Calculated properties

We ran PBEsol on rescaled r²SCAN geometries on a free-standing 1.21 nm diameter [2-1-10] nanowire of molybdenum phosphide (MoP) in P-6m2, hexagonal (wire stoichiometry Mo13P13, 26-atom 1D unit cell, alternative spin state, summed moment 0.63 μB/cell, max. local moment 0.27 μB) (remark: functionals differ widely on its moments) and found that its total energy per 26-atom cell referenced to the spin configuration whose moments reach 0.12 μB and add up to 0.36 μB is 0.004 eV.